Calculated properties

r2SCAN gives monoclinic Ga₂In₂Sb₃As in C2, #5 a highest zone-centre vibration of the computed cell of 234.9 cm⁻¹ and an energy of mixing from InGaAs2 and InGaSb2 in the I-42d structure of 13.19 meV/atom.